Calculated properties

As measured, undoped CdS (wurtzite, P63mc) has a band gap of 2.45 eV (direct). At the HSE06 hybrid DFT level, Ca substituting for Cd in rock-salt CdS in Fm-3m (1 in 16) shows a theoretical largest energy gap near the Fermi level of 1.203 eV and a theoretical occupied-unoccupied gap of 1.203 eV.

At the HSE06 hybrid DFT level, a neutral Si-on-Sn antisite in SnSi4 in I-4m2 (30-atom cell) shows a theoretical largest energy gap near the Fermi level of 0.744 eV and a theoretical occupied-unoccupied gap of 0.744 eV.

According to HSE06 hybrid DFT, the neutral point defect V_Zn (site 4 of 4) in Cd₂Zn₄S₃Se₃ in P3m1, no. 156 (48-atom supercell) (remark: doubtful: the moment doesn't fit the electron count, so bands are partly filled on this k-mesh) has a theoretical largest energy gap near the Fermi level of 1.664 eV, a theoretical occupied-unoccupied gap of 0.000 eV, a total magnetization of the cell of 1 μB and a maximum atom-resolved spin moment of 0.130 μB.

According to WC, La₂Si₂O₇ in C2/m, no. 12 has a theoretical largest energy gap near the Fermi level of 4.512 eV and a theoretical occupied-unoccupied gap of 4.512 eV.